Simulation summary

Task: estimate the GGA-PBEsol result for AuPd2 in Immm (on the lattice of AuAg2).
Answer: density of states within about 0.2 eV of the Fermi level 1.646 states/eV per atom and mean Fermi velocity 2.456 10⁵ m/s

Q: What does SevenNet-0 (machine-learned potential) give for RbPtO<sub>6</sub>Cl in P312 (-1% uniaxial strain along [0001])?
A: The energy relative to the unstrained cell is 0.283 meV/atom and the uniaxial stress, positive in tension is -0.586 GPa.

Q: What does r²SCAN give for Sr<sub>2</sub>OPo in P4/nmm?
A: The static dielectric constant is 13.0.

Q: What does r²SCAN give for Ru3Ga in Fm-3m?
A: The density is 11.06 g/cm³, the mean distance to the nearest neighbour is 2.629 Å, the lattice constant a is 6.072 Å and the mean distance from the Ru site to its 8 nearest neighbours is 2.629 Å.

Task: estimate the GGA-PBEsol result for PbFCl-type lanthanum fluoroselenide.
Answer: elastic constant C13 69.75 GPa, elastic constant C33 121.1 GPa, elastic constant C44 45.23 GPa, Poisson's ratio (Hill average) 0.298, longitudinal speed of sound in a polycrystal 4.737 km/s and transverse speed of sound in a polycrystal 2.540 km/s

Task: estimate the r²SCAN result for ordered Mg<sub>0.8</sub>Zn<sub>0.2</sub>S in I-4m2 (remark: without LO-TO splitting).
Answer: highest zone-center phonon 424 cm⁻¹

Task: estimate the r²SCAN result for ordered Cd<sub>0.5</sub>Zn<sub>1.5</sub>SiO<sub>4</sub> in R-3m.
Answer: volume 10.2 Å³ per atom

Q: What does HSE03 give for Sc<sub>4</sub>Zr<sub>2</sub>ZnGaC<sub>2</sub> in I4/mmm?
A: The calculated band gap is 0.00 eV.

Q: What does r²SCAN give for TaRuRhCu in Pmmm?
A: The electron-phonon coupling constant λ is 0.415 and the electrons' mean free path at 300 K is 4.368 nm.

Task: estimate the r²SCAN result for Sr<sub>2</sub>IrGe in Amm2.
Answer: density of states within about 0.2 eV of the Fermi level 0.490 states/eV per atom, mean Fermi velocity 4.327 10⁵ m/s, Drude plasma energy (mean over directions) 3.471 eV and resistivity times mean free path, ρλ (mean over directions) 22.92 10⁻¹⁶ Ω m²

Task: estimate the r²SCAN result for SnSi<sub>4</sub>Ge<sub>2</sub>C in Cm (-4.5% biaxial strain in the (001) plane, other dimensions held) (remark: doubtful).
Answer: lowest optical phonon at the zone centre (negative if imaginary) 45.07 cm⁻¹

Task: estimate the r²SCAN result for orthorhombic lanthanum lutetium oxide (-1% biaxial strain in the (001) plane).
Answer: lattice constant a 5.949 Å, lattice constant b 8.289 Å, lattice constant c 5.867 Å, density 8.309 g/cm³, mean distance to the nearest neighbour 2.233 Å and shortest distance from Lu to its first shell of neighbours 2.195 Å

Q: What does HSE give for SnSe<sub>2</sub>O<sub>6</sub> in P2<sub>1</sub>/c (+1.2% biaxial strain in the (100) plane)?
A: The longest distance from O to its first shell of neighbours is 1.702 Å and the strain normal to the (100) plane is -0.807 %.

Task: estimate the r²SCAN result for Ta3CN2 in Cm.
Answer: phonon-limited resistivity at 300 K 26.3 μΩ cm

Q: What does HSE give for RhNi<sub>2</sub>Mg<sub>3</sub> in P4/mmm?
A: The density of states within about 0.2 eV of the Fermi level is 0.239 states/eV per atom.

Experimentally, AgInTe2 (chalcopyrite, I-42d) has a band gap of 0.97 eV (300 K).
Task: estimate the HSE result for silver indium ditelluride (AgInTe<sub>2</sub>) in R3m.
Answer: calculated band gap 0.00 eV